Computed values

| Formula | Space group | Case | Theory | Remark | Result |
|---|---|---|---|---|---|
| ordered Hf0.5Zr0.5O2 | Pc | (La_Hf + V_O) complex, polar orthorhombic phase, Hf and Zr in alternate (001) planes, charge -2, spin 1/2, on the O site with 2 Hf and 1 Zr at a mean 2.11 Å, about C1 symmetry, nucleus: Zr with 7 O at 2.00 to 2.29 Å, with the most spin | HSE | not checked against measurements | ⁹¹Zr nuclear quadrupole coupling constant (NQCC) -30.5 MHz; EFG asymmetry parameter η 0.82 |
| HfO2 | Pca21 | Y on Hf's site next to Zr on Hf's site, charge 0, spin 1/2, about C1 symmetry, nucleus: Zr with 7 O at 2.04 to 2.25 Å, part of the defect, 4.38 Å from the atom with the most spin | HSE | the electron may be partly the host's own; the sign means little, as η is near 1 | ⁹¹Zr nuclear quadrupole coupling constant (NQCC) -16.8 MHz; EFG asymmetry parameter η 0.94 |
| ZrSiO4 | I4_1/amd | (Al_Si + V_O) complex, charge 0, spin 1/2, about Cs symmetry, nucleus: Zr with 7 O at 2.09 to 2.23 Å, 3.07 Å from the atom with the most spin | r2SCAN on HSE06 geometries | - | ⁹¹Zr nuclear quadrupole coupling constant (NQCC) -37.5 MHz; site spin magnetisation (Voronoi-cell integration) 0.110 electrons |
| α-quartz SiO2 | - | (Ge_Si + Zr_Si) complex, charge -1, spin 1/2, about C1 symmetry, nucleus: Zr with 5 O at 1.92 to 2.57 Å, part of the defect, 3.15 Å from the atom with the most spin | DD-PBE0 on HSE06 geometries | a lower, rearranged state exists | ⁹¹Zr nuclear quadrupole coupling constant (NQCC) 71.3 MHz; site spin magnetisation (Voronoi-cell integration) 0.001 electrons |
| monoclinic ZrO2 | P2_1/c | (C_O + Cl_O) complex, charge -2, spin 1/2, on the O site with 4 Zr at a mean 2.21 Å and the O site with 3 Zr at a mean 2.09 Å, about C1 symmetry, nucleus: Zr with 7 O at 2.02 to 2.31 Å, 3.27 Å from the atom with the most spin | PBEsol on HSE06 geometries | not checked against measurements | ⁹¹Zr nuclear quadrupole coupling constant (NQCC) -19.3 MHz |
| w-AlN | - | Zr_Al defect, charge -1, spin 1, about C3v symmetry, nucleus: Zr with 5 N at 2.14 to 2.66 Å, part of the defect and with the most spin | PBEsol on HSE06 geometries | not checked against measurements | ⁹¹Zr nuclear quadrupole coupling constant (NQCC) -17.5 MHz |
| α-Al2O3 | R-3c | Hf on Al's site next to Zr on Al's site, charge +1, spin 1/2, about C3 symmetry, nucleus: Zr with 6 O at 2.02 to 2.18 Å, part of the defect and with the most spin | HSE | not checked against measurements | ⁹¹Zr nuclear quadrupole coupling constant (NQCC) -15.8 MHz; EFG asymmetry parameter η 0.00 |
| hexagonal La2O3 | P-3m1 | Zr on La's site next to interstitial O, charge 0, spin 1/2, about Cs symmetry, nucleus: Zr with 5 O at 2.01 to 2.13 Å, part of the defect, 3.33 Å from the atom with the most spin | HSE | this charge is never the stable one | ⁹¹Zr nuclear quadrupole coupling constant (NQCC) 56.4 MHz; EFG asymmetry parameter η 0.15; site spin magnetisation (Voronoi-cell integration) 0.000 electrons; PAW-sphere p spin population of the atom 0.001 electrons; atomic d spin population ρ_d (PAW sphere) -0.003 electrons |